DFT results

TiSi (Pnma), interstitial iodine diffusion, at rest I takes a site of Si and pushes that atom out, at the highest saddle for diffusion along [100], I next to 6 Ti and 3 Si, host Si/Ti displaced off the lattice sites by r2SCAN meta-GGA -> I vibrational energy ħω (lowest of three modes, frozen host lattice) 18 meV, ħω_2 of I in the frozen host (ω_1 ≤ ω_2 ≤ ω_3) 21 meV, energy of the highest of the three local vibrational modes of I in a frozen host lattice 23 meV
H diffusion along the coincidence interface of Ru(0001) with two sheets of graphene, supercell with 13:16 surface unit cells, rotation angle 13.9°, in-plane strains in graphene of -1% and -1% by r²SCAN+rVV10 (remark: the same calculation in r2SCAN missed its lab check; an idealized interface) -> Q along [2-1-10] (formation + migration) 1.03 eV, Q along [01-10] (formation + migration) 1.03 eV, change in diffusion activation energy from bulk to boundary (direction of lowest activation energy) 0.49 eV, activation energy in the easiest direction minus the bulk value, plus the segregation energy -0.01 eV
transition state of the gas-phase ligand exchange Ru(acac)3 + BH3 → RuH(acac)2 + BH2OC(CH3)(CHC(CH3)(O)), doublet path, step 1 of 2; acac: acetylacetonate by ωB97X-D3(BJ) -> modulus of the imaginary frequency ω‡ 185 cm⁻¹, ruthenium–boron interatomic distance for the additional bond joining the reactants 2.77 Å, Mayer bond order (MBO) of the additional Ru–B bond linking the reactants 0.14, Hirshfeld partial charge summed over the first reactant's atoms 0.33 e, net unpaired spin population on the atoms from the first reactant 0.93
InGaZnO4 (P2/m), Al on Zn's site next to a vacancy of Zn, with its cations ordered, net spin 1 μB at charge +2 and 0 μB at charge +1 by HISS + one-dimensional multiphonon theory with HSE06 coupling (remark: one charge is never the lowest (negative U); other routes probably dominate; such values missed their lab check badly, and real capture can be far faster) -> electron capture cross section by direct multiphonon emission at 300 K for the defect in charge state +2 9.1e-16 cm²
aqueous cleavage of the Si-Si bond of SiH2(NH2)-SiH3 (a cluster model of silicon-rich nitride) by water, +3 explicit H2O, pure H2O, associative by ωB97M-V/SMD//B3LYP-D4 (remark: this method missed its lab check; the change with temperature is unreliable) -> free energy of activation ΔG_act (80 °C, max. rise from reactants or any prior minimum) 80.6 kJ/mol, log₁₀(k_TST/s⁻¹) per bond (pure H₂O, 80 °C) 0.9, free energy of activation ΔG_act (160 °C, max. rise from reactants or any prior minimum) 93.8 kJ/mol, log₁₀(k_TST/s⁻¹) per bond (pure H₂O, 160 °C) 1.6
c-BP, Mo_B center, neutral charge state with 1 unpaired electron by r²SCAN + T-matrix and Boltzmann transport (remark: this method missed its lab check; leaves out scattering by the defect's spin or reorientation; rough, as its electronic state depends on the k-points) -> critical defect density n_c for a 10% loss of lattice thermal conductivity (LTC) at 300 K 1e+18 cm⁻³, critical defect density n_c for a 50% loss of lattice thermal conductivity (LTC) at 300 K 2.4e+19 cm⁻³
interstitial hydrogen close to the interface between HfO2 and GaN(0001), HfO2 on N-face GaN(000-1), interface 2, 2.4 Å deep in the GaN, 1 N neighbours for q = +1, 3 Ga for q = -1 by r2SCAN meta-GGA (remark: one site in one model; its depth differs with its charge; the same calculation in HSE06 missed its lab check) -> defect effective U parameter centered on charge state 0 -3.85 eV
a single Co adatom on two layers of pseudomorphic Ag on Mo(110) by DFT (PBEsol) (remark: not checked against measurements; the added element's arrangement is assumed) -> E_a for hopping along the second-fastest diffusion direction 0.471 eV, E_exch, barrier for swapping with a top-layer atom 0.813 eV
Nb2O5 (amorphous), reaction Nb-O + H2S → Nb-SH + H-O of one molecule with one Nb-O bond, in the product formed at one 3.39 Å bond chosen for its low-lying saddle point, between the attacked Nb (bonded to 5 O) and the leaving O (bonded to 2 Nb, at 113° and 134° to the bond) by r²SCAN+rVV10 (remark: a learned potential made the glass; other bonds change too; the attacked bond doesn't fully break) -> distance of the departing oxygen atom from the attacked niobium atom 3.37 Å, Nb–S_mol distance at the attacked Nb 2.75 Å, separation between the incoming molecule's S and the transferred H 2.64 Å, interatomic distance between the departing O and the migrating H 0.99 Å
Si (Fd-3m), Mn dopant on the Si lattice site at the positive (interstitial) Frank partial, Burgers vector 1/3⟨111⟩, line along ⟨110⟩, fault plane (111), core structure: 5/7 ring, with every atom fourfold, one defect per 15.4 Å of line by r2SCAN meta-GGA (remark: this method missed its lab check) -> segregation energy to the dislocation for charge state 0, sign chosen so that positive means attraction 1.79 eV, segregation energy to the dislocation for charge state -1, sign chosen so that positive means attraction 1.94 eV
gas-phase TS for protolytic formation of SiH(CH3)2(SCH3) from SiH(CH3)3 and CH3SH with release of CH4, S = 0 pathway by ωB97X-D3(BJ) -> length of the developing hydrogen–carbon bond 1.31 Å, MBO of the forming H–C bond 0.43
rutile GeO2 (P42/mnm), Ga_Ge–Ga_Ge complex, charge 0, spin 1, about Cs symmetry, nucleus: Ga with 6 O at 1.89 to 2.06 Å, part of the defect, 2.06 Å from the atom with the most spin by DD-PBE0 on HSE06 geometries -> ⁶⁹Ga quadrupole coupling constant -14.7 MHz, Voronoi spin population of the atom -0.006 electrons
α-cristobalite SiO2(101) slab with single (Q3) silanols at a coverage of 4.9 nm⁻², C atom (in C6H17N2OZr; bonded to 3 H and N; C-N 1.45 Å) of the adsorbed product of the step O-Zr(NEtMe)3* + H2O → O-Zr(NEtMe)2(OH)* + HNEtMe (earlier: Zr(NEtMe)4 binds at O-H and loses NEtMe as HNEtMe), coverage 0.61 × 10¹⁴ cm⁻² by r²SCAN ΔSCF on r²SCAN+rVV10 geometries (remark: not checked against measurements; the product may have lower forms) -> core-electron binding-energy shift, C 1s, relative to C bonded to 3 H and N in Zr(NEtMe)4 gas, averaged over 4 such sites 0.36 eV, initial-state part of the C 1s shift (relative to C bonded to 3 H and N in gaseous Zr(NEtMe)4, a mean over 4 such atoms) 0.68 eV, final-state (screening) part of the C 1s shift (relative to C bonded to 3 H and N in gaseous Zr(NEtMe)4, a mean over 4 such atoms) -0.32 eV
bare Si0.5Ge0.5(100), with buckled dimers (p(2×2)), one impact of a neutral 50 eV Ar atom, incident at 55° from the normal, on a line that passes 1.65 Å from Ge at the top and 1.99 Å from Ge 1.5 Å below the top, slab at 0 K, depths below the host's highest atom, negative above it by r²SCAN molecular dynamics (remark: one trajectory, not a mean) -> nearest-neighbor distance of the projectile at t = 26.7 fs 2.04 Å, nearest-neighbor distance of the projectile at t = 31.1 fs 2.46 Å, nearest-neighbor distance of the projectile at t = 42.9 fs 1.63 Å, nearest-neighbor distance of the projectile at t = 50.1 fs 1.85 Å, nearest-neighbor distance of the projectile at t = 75.9 fs 2.13 Å, nearest-neighbor distance of the projectile at t = 96.2 fs 3.61 Å
gas-phase reaction TaHF4 + H2 → TaH2F3 + HF by ωB97X-D3(BJ) -> first reactant's reacting Ta–F bond length 1.85 Å, MBO of the reacting Ta–F bond in reactant 1 1.06, Hirshfeld stockholder charge of the first reactant's tantalum atom 0.94 e, reactive hydrogen–hydrogen bond length in the second reactant 0.76 Å, Mayer bond order (MBO) of the second reactant's reacting H–H bond 1.00
GaN, B_Ga–Mn_Ga complex, charge 0, spin 2, about C1 symmetry, nucleus: Ga with 4 N at 1.93 to 1.99 Å, 3.12 Å from the atom with the most spin by HSE06 hybrid DFT -> ⁶⁹Ga quadrupole coupling constant -7.13 MHz, EFG asymmetry parameter η 0.89, Voronoi spin population of the atom 0.009 electrons, l = 0 projected spin population in the atom's PAW sphere 0.003 electrons, N_p↑ − N_p↓ in the atom's PAW sphere 0.006 electrons, N_d↑ − N_d↓ in the atom's PAW sphere 0.002 electrons
zircon-type HfSiO4, v_Si center, charge +2, spin 2, about Cs symmetry, nucleus: Si with 5 O at 1.65 to 1.86 Å, part of the defect, 3.28 Å from the atom with the most spin by HSE06 hybrid DFT (remark: a lower, rearranged state exists; the state is in doubt; the isotropic part lacks core polarization) -> A_iso(²⁹Si) 10.2 MHz, anisotropic HF interaction constant b for ²⁹Si (defined by A∥ = a + 2b) -0.13 MHz
AlAs (F-43m), recoiling As atom, bonded to 4 Al, 144-atom cell at 0 K, kicked about 3° off [-1-1-1], 3° from pointing at a bonded neighbour, on a line that passes 0.1 Å from the Al atom 2.5 Å ahead by r²SCAN molecular dynamics (remark: not checked against measurements; from the kinematics of one head-on collision with a free atom) -> E_min of Xe ions to transfer E_d (any surviving defect) 12.3 eV, minimum electron kinetic energy to reach the recoil threshold for any residual lattice damage 301 keV
AlRu (Pm-3m), vacancy-mediated niobium diffusion, Nb substituting for Ru together with an Ru vacancy as the initial state, whose lowest-energy solute-vacancy complex places Nb on an Al site by optB86b-vdW on r²SCAN geometries (remark: not checked against measurements; an upper bound; activation energies built on it missed their lab check) -> E_m (3D) 2.68 eV, highest saddle-point energy for solute jumps, relative to the most stable solute–vacancy pair 1.82 eV
GaP, Cd_Ga–Zn_Ga complex, most stable geometry for each charge state by r2SCAN meta-GGA (remark: not checked against measurements) -> P_min (q = 0), lowest principal value of the elastic dipole tensor P_ij (P > 0 for expansion) -4.5 eV, intermediate principal elastic dipole component, charge 0 (sign convention: positive = expansive) 7.5 eV, elastic dipole tensor, max. principal value (q = 0, > 0 for expansion) 9.5 eV
bare TiN(100), reaction SiH2Cl2 → SiH2Cl* + Cl* (dissociative adsorption), 1.16 nm² cell by r²SCAN+rVV10 (remark: its electronic state is in doubt) -> Bader charge on the reacting Ti atom in the transition state 1.86 e, Bader charge on the reacting N atom in the transition state -2.17 e, Bader charge on the reacting Si atom in the transition state 2.91 e, Bader charge on the reacting Cl atom in the transition state -0.75 e
2% biaxially compressed free-standing ML 2H-WSe2 containing one Ti_W defect by HSE06 hybrid DFT (remark: a lower bound, as the guest's own compounds aren't counted; not checked against measurements) -> W-rich formation energy for charge state q = 0, with titanium supplied from its hcp metal -0.46 eV, Se-rich formation energy for charge state q = 0, with titanium supplied from its hcp metal -2.36 eV
a regular As-As bond near the interface of Al2O3 on As-terminated In0.5Ga0.5As(001), 1.2 Å into the In0.5Ga0.5As from interface 2, the lower As-terminated (001) face of In0.5Ga0.5As against Al2O3, total charge 0, reaction: among the atoms of As-As + HF, a step that breaks As-H, As-As and Al-F and forms As-As, As-H, Al-O, Al-F, O-Al and Al-F by r2SCAN meta-GGA (remark: one path at one site in one model; not checked against measurements) -> initial-state energy, E_IS, with the lone neutral site and HF in the gas phase as the energy zero -0.95 eV, formation energy of the final state from the neutral site and gas-phase HF -1.90 eV
bond scission of adsorbed CH2CHCH2O that gives CH2CHCH2* and O* on nickel (111) by harmonic transition-state theory on RPBE//rev-vdW-DF2 -> log10 of the rate constant of the forward reaction in s⁻¹ at 200 °C 8.3, log10 of the rate constant of the forward reaction in s⁻¹ at 300 °C 9.1, log10 of the rate constant of the forward reaction in s⁻¹ at 400 °C 9.8, base-10 logarithm of the per-site reverse rate constant in s⁻¹ at 300 °C and unit coverages 3.5
hydroxylated monoclinic HfO2(-111), with 2.3 terminal OH and 2.3 bridging OH per nm², C atom (in C4H12N2Zr; bonded to 3 H and N; one of 4 alike) of the adsorbed product of the step O-H* + O-Zr(NMe2)3* → (O)2Zr(NMe2)2* + HNMe2 (earlier: Zr(NMe2)4 binds at O-H and loses NMe2 as HNMe2), coverage 0.76 per nm² by r²SCAN on r²SCAN+rVV10 geometries (remark: the product may have lower forms) -> Bader effective charge of carbon in the ground state 0.42 e, Bader charge of C with the core hole (hole charge included) -0.74 e, core-hole-induced increase in the adsorbate's Bader electron count (overestimates CT) 0.16, full span of initial-state C 1s XPS shifts within the set of like atoms (highest − lowest) 0.42 eV
reaction WCp2* + O* → W(Cp)* + cyclo[CH(O)CHCHCHCH]* on W(110) by harmonic transition-state theory on rev-vdW-DF2 (remark: this method missed its lab check on barriers; an adsorbate's ring lies on the surface, and has nearly left its metal; the saddle is only one stage's, and another may be higher; DFT didn't follow the whole path) -> base-10 logarithm of the per-site forward rate constant in s⁻¹ at 200 °C and unit coverages -12.5, base-10 logarithm of the per-site forward rate constant in s⁻¹ at 300 °C and unit coverages -8.1, base-10 logarithm of the per-site forward rate constant in s⁻¹ at 400 °C and unit coverages -5.0
Al(CH3CH(CH2)CH3)2(CH2CHCH2) adsorbed on Al-terminated Ni2Al3(10-11) by detailed balance with unit sticking on rev-vdW-DF2 (remark: this method missed its lab check on binding energies; some starts fell apart, so it may be short-lived) -> log10 k_des (s⁻¹) at 200 °C -6.4, log10 k_des (s⁻¹) at 300 °C -1.9, log10 k_des (s⁻¹) at 400 °C 1.3
reactant complex of the gas-phase oxidative addition Ir(Me-amd)(CO)2 + SiH2Cl2 → Ir(Me-amd)(SiH2Cl)Cl(CO)2, singlet; Me-amd: N,N'-dimethylacetamidinate by r²SCAN-D4//ωB97X-D3(BJ) (remark: not checked against measurements) -> ΔH_298 with respect to the isolated reactants -21.7 kJ/mol
beta-Ga2O3 (C2/m), Ti on Ga's site next to a vacancy of O, on the Ga site with 6 O neighbours at a mean 2.00 Å and the O site with 4 Ga neighbours at a mean 2.01 Å, net spin 0 μB at charge +3 and 1 μB at charge +2 by HISS (remark: one charge is never the lowest (negative U); the pair isn't bound at some charges; the host also self-traps holes; such values missed their lab check) -> luminescence band width at 0 K for capture of a hole by the defect with charge +2 0.60 eV
metathesis reaction WHCl5 + AlH3 → WH2Cl4 + AlH2Cl in the gas phase by ωB97X-D3(BJ) -> reaction entropy change ΔS at 298 K and a pressure of 1 bar 14.4 J/(mol K), zero-point energy correction to the reaction enthalpy 6.0 kJ/mol
F on S's site in free-standing monolayer GeS (puckered) by HSE06 hybrid DFT (remark: the same atoms are lower as another defect; such values missed their lab check) -> acceptor level (0/-) above E_v 1.58 eV, acceptor level (0/-) below E_c 0.87 eV, (0/-1) transition level referenced to vacuum -4.01 eV
H2O adsorbate on the Ru(0001) slab with a pre-existing adlayer of 1.9 Cp rings/nm², 1.59 nm² surface supercell by r²SCAN+rVV10//rev-vdW-DF2 (remark: the same calculation in rev-vdW-DF2 missed its lab check on clean surfaces) -> adsorption energy ΔE_ads (exothermic negative) -0.65 eV